First-principles data

Formula	Case	Theory	Remark	E(TS) − E(adsorbed reactants) [eV]	Transition-state energy relative to the separated reactants [eV]	ΔE‡_rev (from an intermediate) [eV]
α-cristobalite SiO$_{2}$(101) surface with 4.9 single silanol groups/nm²	reaction O-AlMeCl* + H2O → O-AlMe(OH)* + HCl (co-reactant's ligand exchange; following O-H* + AlMe2Cl → O-AlMeCl* + CH4; the grafted Al is bonded to one O and one OH of the surface), periodic cell with a 1.63 nm² cross section	rev-vdW-DF2//r2SCAN+rVV10	r2SCAN+rVV10 missed its lab check on barriers; a higher saddle may lie on the way	1.25	0.22	0.41